{"formula": "clean NiAl(110) surface", "case": "surface Ni atom (bonded to 6 Al and 4 Ni, and to O of the adsorbate; 0.2 Å below the adsorbate-free surface's top heavy atom) beside reacted N2O (split into N2 (on Ni) and O (on Al and Ni)), surface coverage 1.08 nm⁻²", "xc": "PBEsol ΔSCF on r2SCAN+rVV10 geometries", "remark": "its lab check passed, but had no case like this; other products may be lower", "Ni 2p3/2 binding energy (referenced to the Fermi level, calibrated to one measured line) [eV]": 852.46, "Ni 2p3/2 binding energy shift relative to the substrate peak [eV]": -0.41}
{"formula": "pristine NiSi(010) in the Pnma setting with b as the smallest lattice parameter", "case": "surface Ni atom (bonded to 4 Si, and to O of the adsorbate; 0.1 Å above the adsorbate-free surface's top heavy atom) beside intact adsorbed HCOOH, surface coverage 0.89 nm⁻²", "xc": "r2SCAN ΔSCF on r2SCAN+rVV10 geometries", "remark": "its lab check passed, but had no case like this; the thin slab distorts; the surface is metastable, as it has a lower form; its calibration, in a metal, may not carry over", "Ni 2p3/2 binding energy (referenced to the Fermi level, calibrated to one measured line) [eV]": 852.76}